{"compound": "SrSnO3", "space_group": "Imma", "system": "Mo substituting for Sn, 1 in 8", "method": "r2SCAN+D3(BJ)-ATM", "net spin moment of the cell [μB]": 2}
{"compound": "ZnInN", "space_group": "P4/nmm", "method": "r2SCAN", "density [g/cm³]": 6.974, "mean distance to the nearest neighbour [Å]": 2.184, "mean distance from Zn to its 5 nearest neighbours [Å]": 2.156}
{"compound": "ZrS2Br2", "space_group": "C2/m", "method": "HSE06+D3", "calculated smallest direct gap [eV]": 2.422}
{"compound": "trigonal Li₂CrO₂F", "space_group": "P3̄m1", "system": "neutral fluorine-site vacancy, 24-atom cell", "method": "PBEsol", "remark": "not the ground state", "net spin moment of the cell [μB]": 11, "largest spin moment on one atom [μB]": 2.439}
{"compound": "tetragonal MgS", "space_group": "P4₂/mnm", "method": "PET-MAD-S 1.6+D3(BJ) (machine-learned potential)", "shear modulus (Hill average) [GPa]": 14.39, "Young's modulus (Hill average) [GPa]": 39.65, "elastic constant C11 [GPa]": 58.79, "elastic constant C12 [GPa]": 46.08, "elastic constant C13 [GPa]": 49.44, "elastic constant C33 [GPa]": 96.73}
{"compound": "orthorhombic Ga₂BN₃", "space_group": "Amm2", "method": "HSE06", "calculated band gap [eV]": 3.70}
{"compound": "rhombohedral MgZr₃Rh₄(112̄0) surface", "space_group": "R3̄m", "system": "11.4 Å film", "method": "vdW-DF-cx", "work function [eV]": 3.67}
{"compound": "tetragonal Y₆Cu₂Zn₃Ag", "space_group": "I4mm", "method": "PET-OMAD-S (machine-learned potential)", "shear modulus (Hill average) [GPa]": 30.40, "Young's modulus (Hill average) [GPa]": 79.02, "highest zone-centre vibration of the computed cell [cm⁻¹]": 163.4, "energy of mixing from Y3CuZn2 and Y3CuAg2 in the P4/mmm structure [meV/atom]": 0.581, "Poisson's ratio (Hill average)": 0.299, "longitudinal speed of sound in a polycrystal [km/s]": 4.132}
{"compound": "Mg9In2Sn", "space_group": "P4/mmm", "system": "neutral Mg vacancy (site 4 of 4), 24-atom cell", "method": "r2SCAN", "mean outward shift of the defect site's first shell of neighbours [Å]": -0.038, "largest shift of a host atom [Å]": 0.141}
{"compound": "monoclinic HgZn₂SSe₂", "space_group": "Pm", "system": "neutral mercury-on-sulfur antisite defect (next to 3 Hg and 1 Zn), 24-atom cell", "method": "PBE0", "remark": "doubtful", "calculated widest gap near the Fermi level [eV]": 0.693, "calculated gap between filled and empty levels [eV]": 0.693}
{"compound": "Ca3Ni2Ga4", "space_group": "C2/m", "method": "PET-OMat-S (machine-learned potential)", "shear modulus (Hill average) [GPa]": 24.34, "Young's modulus (Hill average) [GPa]": 63.44, "Poisson's ratio (Hill average)": 0.303, "longitudinal speed of sound in a polycrystal [km/s]": 4.327, "transverse speed of sound in a polycrystal [km/s]": 2.300, "elastic Debye temperature [K]": 278.6}
{"compound": "Ag3Al", "space_group": "C2/c", "system": "neutral Al-on-Ag antisite (next to 9 Ag and 3 Al), 32-atom cell", "method": "r2SCAN+D4", "density of states within about 0.4 eV of the Fermi level [states/eV per atom]": 0.255}